Calculated properties

Task: estimate the r2SCAN result for rhombohedral RaReF6 (R-3m).
Answer: me* 15.00 mₑ